Calculated properties

compound; symmetry; functional; result
Ce2UNpN4; P2/m; DFT (r2SCAN); "absolute value of the spin moment μS at the Ce site (SOC included) 0.55 μB; absolute value of the spin moment μS at the U site (SOC included) 1.07 μB; absolute value of the spin moment μS at the Np site (SOC included) 2.65 μB"
CaEuTe2; R-3m; r2SCAN+rVV10; "absolute value of the spin moment μS at the Eu site (SOC included) 6.87 μB; net spin moment with SOC 6.98 μB per formula unit"
Ag2PbMnBr8; P2/m; r2SCAN+U+rVV10; "absolute value of the spin moment μS at the Ag site (SOC included) 0.22 μB; absolute value of the spin moment μS at the Mn site (SOC included) 4.48 μB; net spin moment with SOC 3.40 μB per formula unit"
Ni4Pt; I4/m; DFT (r2SCAN); "absolute value of the spin moment μS at the Ni site (SOC included) 0.85 μB; absolute value of the spin moment μS at the Pt site (SOC included) 0.39 μB; net spin moment with SOC 3.50 μB per formula unit"